DFT results

SiO2 on (110) silicon (model 2), mean line of the regular Si atoms inside the amorphous SiO2 in a stack / PBEsol on HSE06 geometries (remark: one small model of the interface; the frozen core made Si's shifts 12% too large in test molecules) / standard deviation of per-atom Si 2p shifts in the initial-state approximation 0.16 eV
aluminum-doped HfO2/SiO2 on (001) silicon, mean line of the regular Si atoms inside the amorphous SiO2 on the channel's upper face in a stack / PBEsol on HSE06 geometries (remark: one small model of the interface; the frozen core made Si's shifts 12% too large in test molecules) / standard deviation of per-atom Si 2p shifts in the initial-state approximation 0.15 eV